Calculations on gamma-lithium iodate with r2SCAN yield a stiffness matrix element C$_{11}$ of 98.6 GPa, a stiffness matrix element C$_{12}$ of 31.6 GPa, a stiffness matrix element C$_{13}$ of 13.1 GPa, a stiffness matrix element C$_{22}$ of 69.0 GPa, a stiffness matrix element C$_{23}$ of 16.5 GPa and a stiffness matrix element C$_{33}$ of 48.0 GPa.

Calculations on tetragonal LaZn$_2$PN$_4$ (space group I$\bar{4}$2m) with r2SCAN yield a stiffness matrix element C$_{11}$ of 316 GPa, a stiffness matrix element C$_{12}$ of 122 GPa, a stiffness matrix element C$_{13}$ of 134 GPa, a stiffness matrix element C$_{33}$ of 164 GPa, a stiffness matrix element C$_{44}$ of 104 GPa and a stiffness matrix element C$_{66}$ of 94.1 GPa.

With r²SCAN+rVV10 and r²SCAN, we obtain for NH4BAsO4F (space group Cc) a stiffness matrix element C$_{46}$ of -1.0 GPa.

Calculations on monoclinic Nb$_2$O$_2$(Se$_2$O$_5$)(SeO$_3$)$_2$ (space group Pc) with r2SCAN yield a stiffness matrix element C$_{46}$ of -5.7 GPa.

Calculations on orthorhombic ScInTe$_3$ (space group Cmc2$_1$) with r²SCAN+rVV10 and r²SCAN yield a stiffness matrix element C$_{44}$ of 5.2 GPa, a stiffness matrix element C$_{55}$ of 20.5 GPa and a stiffness matrix element C$_{66}$ of 14.0 GPa.

With r2SCAN, we obtain for rhombohedral Ca$_2$LaNbO$_6$ (space group R3) a stiffness matrix element C$_{15}$ of -13.1 GPa.

Calculations on tetragonal Ta$_2$RuPtSn$_2$ (space group I$\bar{4}$2d) with r2SCAN yield a stiffness matrix element C$_{11}$ of 274 GPa, a stiffness matrix element C$_{12}$ of 138 GPa, a stiffness matrix element C$_{13}$ of 138 GPa, a stiffness matrix element C$_{33}$ of 275 GPa, a stiffness matrix element C$_{44}$ of 81.6 GPa and a stiffness matrix element C$_{66}$ of 80.4 GPa.

Calculations on rhombohedral In$_3$CrS$_6$ (space group R3) with r²SCAN and PBEsol+U yield a stiffness matrix element C$_{15}$ of 5.2 GPa.